DFT results

Formula & Space group & Functional & Result \\
\hline
CsTl$_2$InCl$_4$ & P2/m & r2SCAN+rVV10 & nearest neighbours (Tl–Cl) 3.16 Å; nearest neighbours (In–Cl) 3.24 Å; nearest neighbours (Cs–Cl) 3.33 Å \\
Mg$_4$AlB$_{10}$ & P6/mmm & DFT-r2SCAN & plasma frequency 6.55 eV; rms Fermi velocity 9.32 ×10⁵ m/s; resistivity times mean free path 11.4 ×10⁻¹⁶ Ω m²; lowest plasma frequency 5.61 eV; highest plasma frequency 6.98 eV; resistivity times mean free path along best axis 10.0 ×10⁻¹⁶ Ω m² \\
CsReCl$_2$F$_6$ & P2$_1$/c & DFT-r2SCAN & calculated least direct gap 0.53 eV; calculated band gap with spin-orbit coupling 0.54 eV \\
PuH2 & Fm-3m & DFT-r2SCAN & states at the Fermi level 0.016 per eV per atom \\
CaAg2ZnIn & Imm2 & DFT-r2SCAN & states at the Fermi level per eV per atom of its element (Ca 3d) 0.45; states at the Fermi level per eV per atom of its element (Ag 4d) 0.044; states at the Fermi level per eV per atom of its element (Zn 3d) 0.008; states at the Fermi level per eV per atom of its element (In 5s) 0.077; states at the Fermi level per eV per atom of its element (In 5p) 0.65 \\
BaSrAu$_3$ & Cmcm & DFT-r2SCAN & states at Fermi level with spin-orbit coupling 0.46 per eV per atom \\
BaSnS$_2$ & Pmc2$_1$ & r2SCAN+rVV10 & mean Bader charge (Ba) 1.45 e; mean Bader charge (Sn) 0.91 e; mean Bader charge (S) -1.18 e \\
LaThN2 & R-3m & DFT-r2SCAN & permittivity at 633 nm (ε1) 0.13; permittivity at 633 nm (ε2) 0.78 \\
K2ThGe2O6 & C2/m & r2SCAN shifted to the HSE06 gap & onset of direct absorption at 1 per μm 5.55 eV; calculated onset above band gap 0.25 eV; onset of direct absorption at 10 per μm 5.73 eV; direct absorption at 589 nm 0.00 per μm; efficiency of an ideal solar cell 0.5 μm thick by direct absorption 0.0 % \\
AgAuSb4 & P21/c & r2SCAN+rVV10 & formation energy 0.0 eV/atom \\
monoclinic K2ThBr8 & C2/m, #12 & r2SCAN + SOC & valence spin splitting 0.00 meV; valence spin splitting coefficient α 0.00 eV Å; conduction spin splitting 0.00 meV; conduction spin splitting coefficient α 0.00 eV Å \\
KSbClF$_3$ & Pbca & DFT-r2SCAN & distance to the next valence band 0.00 eV \\